Formula & System & Functional & Remark & Result \\
\hline
amorphous SiO$_{2}$ surface bearing 4.1 OH groups per nm² & reaction Mo(CO)6 → Mo(CO)5* + CO at a full inhibitor layer of acetic acid (bound by AcOH + OH* → C2H3O2* + H2O; 3.4 per nm²), less one molecule per cell,, surface cell area 1.45 nm², p = 10 Pa & transition-state theory on r2SCAN+rVV10 & not checked against measurements; one patch of a glass that a learned potential made; the slab has a lower form; with estimated vibrations & log10(k$_{des}$/s⁻¹) of the gaseous product at 250 °C 12.4; log10 of the reaction probability per surface collision at 250 °C -11.5 \\
amorphous Si3N4 with 4.3 NH2 and 4.3 NH per nm² & reaction W(CO)6 → W(CO)5* + CO, 1.16 nm² cell, gas at 10 Pa & transition-state theory on HSE06-D3(BJ)//r2SCAN+rVV10 & not checked against measurements; its edge-sharing tetrahedra may be unusually reactive; one patch of a glass that a learned potential made; the slab has a lower form; with estimated vibrations & log10(k$_{des}$/s⁻¹) of the gaseous product at 250 °C 13.0 \\
amorphous Ta2O5 with 4.7 OH per nm² & reaction C5H13O2Si* + H2 → C5H14O2Si + H* at a full inhibitor layer of trimethoxy(propyl)silane (bound by Si(nPr)(OMe)3 + H* → SiC5H13O2* + CH4O; 1.6 per nm²), 1.27 nm² cell, gas at 10 Pa & transition-state theory on r2SCAN+rVV10 & this method missed its lab check on layers' densities and losses; one patch of a glass that a learned potential made; the slab has a lower form & log10(k$_{des}$/s⁻¹) of the gaseous product at 250 °C 8.9; log10 of the reaction probability per surface collision at 250 °C -24.9 \\
clean Mo(110) surface & reaction C4H9S* → C4H8 + SH* at a full inhibitor layer of butanethiol (bound by BuSH → C4H9S* + ½ H2; 5.9 per nm²), lateral cell area: 1.54 nm² & transition-state theory on optB88-vdW//r2SCAN+rVV10 & r2SCAN+rVV10 missed its lab check on layers' densities and losses; with estimated vibrations & log10(k$_{des}$/s⁻¹) of the gaseous product at 250 °C 12.4 \\
amorphous Al$_{2}$O$_{3}$ surface bearing 7.2 OH groups per nm² & reaction CH3S* + H2 → MeSH + H* at a full inhibitor layer of methanethiol (bound by MeSH + OH* → CH3S* + H2O; 4.5 per nm²), surface cell area 1.11 nm², p = 10 Pa & transition-state theory on r2SCAN+rVV10 & this method missed its lab check on layers' densities and losses; one patch of a glass that a learned potential made; the slab has a lower form & log10(k$_{des}$/s⁻¹) of the gaseous product at 250 °C 10.7; log10 of the reaction probability per surface collision at 250 °C -17.0 \\
Si(100)-(2×1), with one H on each dimer atom & reaction Si-H* + AcOH → Si-OAc* + H2 (AcOH = acetic acid), 1.18 nm² cell, gas at 10 Pa & transition-state theory on optB88-vdW//r2SCAN+rVV10 & not checked against measurements & log10(k$_{des}$/s⁻¹) of the gaseous product at 250 °C 12.6 \\
amorphous TiO$_{2}$ surface bearing 4.1 OH groups per nm² & reaction C2H5O* + H2O → EtOH + OH* at a full inhibitor layer of ethanol (bound by EtOH + OH* → C2H5O* + H2O; 4.1 per nm²), surface cell area 1.46 nm², p = 10 Pa & transition-state theory on r2SCAN+rVV10 & this method missed its lab check on layers' densities and losses; one patch of a glass that a learned potential made & log10(k$_{des}$/s⁻¹) of the gaseous product at 250 °C 11.7; log10 of the reaction probability per surface collision at 250 °C -3.4 \\
H-capped germanium (100)-(2×1) surface, one H on each atom of the dimers & reaction Ge-H* + SiMe3(NMe2) → Ge-SiMe3* + HNMe2 (SiMe3(NMe2) = (dimethylamino)trimethylsilane), surface cell area 1.28 nm², p = 10 Pa & transition-state theory on HSE06-D3(BJ)//r2SCAN+rVV10 & not checked against measurements & log10(k$_{des}$/s⁻¹) of the gaseous product at 250 °C 13.0 \\
amorphous HfO2 with 6.7 OH per nm² & reaction C4H12NOSi* + H2 → C4H13NOSi + H* at a full inhibitor layer of bis(dimethylamino)dimethylsilane (bound by SiMe2(NMe2)2 + H* → SiC4H12N* + C2H7N; 1.7 per nm²), 1.19 nm² cell, gas at 10 Pa & transition-state theory on r2SCAN+rVV10 & this method missed its lab check on layers' densities and losses; one patch of a glass that a learned potential made & log10(k$_{des}$/s⁻¹) of the gaseous product at 250 °C 4.8; log10 of the reaction probability per surface collision at 250 °C -20.9 \\
TiN(111), with a full layer of O in the places of the next N, and H on one O in three & reaction OH* + BuSH → SBu* + H2O (BuSH = butanethiol), 0.93 nm² cell, gas at 10 Pa & transition-state theory on optB88-vdW//r2SCAN+rVV10 & not checked against measurements & log10(k$_{des}$/s⁻¹) of the gaseous product at 250 °C 12.7 \\
amorphous MoO$_{3}$ with 4.1 OH/nm² (model of the native oxide on Mo) & reaction [C2H5O]* + MoCl5 → Cl* + [C2H5O]MoCl4 at a full inhibitor layer of ethanol (bound by EtOH + OH* → C2H5O* + H2O; 3.4 per nm²), surface cell area 1.46 nm², p = 10 Pa & transition-state theory on HSE06-D3(BJ)//r2SCAN+rVV10 & not checked against measurements; in the adsorbed product the ligand only bridges to the surface; one patch of a glass that a learned potential made; with estimated vibrations & log10(k$_{des}$/s⁻¹) of the gaseous product at 400 °C 12.9 \\
hydroxylated monoclinic ZrO2(-111), with 4.5 bridging OH per nm² & reaction C4H12NOSi* + H* → C4H13NOSi at a full inhibitor layer of bis(dimethylamino)dimethylsilane (bound by SiMe2(NMe2)2 + H* → SiC4H12N* + C2H7N; 2.3 per nm²), 1.33 nm² cell & transition-state theory on r2SCAN+rVV10 & this method missed its lab check on layers' densities and losses & log10(k$_{des}$/s⁻¹) of the gaseous product at 250 °C 4.2 \\